Within DFT-PBEsol, ScGaAl2N4 (space group Cmmm) (at 6 GPa) is found to have a cell volume per atom of 9 Å3/atom. C12F8N4O2 (space group C2/m) was studied in rVV10 (remark: doubtful), where its harmonic average of the effective mass of holes over crystal directions equals 4.269 m_e.